Simulation summary

(111)-oriented Ca4SnN4 surface [P-1] by r²SCAN => E_vac − E_VBM 3.5 eV